Computed values

| formula | space group | method | remark | result |
|---|---|---|---|---|
| CeOS | #216 | CHGNet 0.3.0 (machine-learned potential) | doubtful: the cell is unstable against strain in DFT | elastic stiffness constant C11 152.6 GPa; elastic stiffness constant C12 71.98 GPa; elastic stiffness constant C44 -323.6 GPa |
| MoGeHf | #107 | MACE-MPA-0 (machine-learned potential) | - | elastic stiffness constant C44 71.30 GPa; Poisson's ratio (Voigt–Reuss–Hill average) 0.326; aggregate compressional wave velocity VP 4.933 km s⁻¹; transverse wave speed cT in a polycrystalline solid 2.507 km s⁻¹; Debye temperature ΘD from the average sound velocity 322.4 K |
| Sn₂S₃Se | #8 | GW (G0W0@PBE) | - | calculated minimum direct band gap 1.820 eV |
| Cd₂TiSnO₆ | #146 | DFT-PBE | - | effective mass of electrons 0.31 m0 |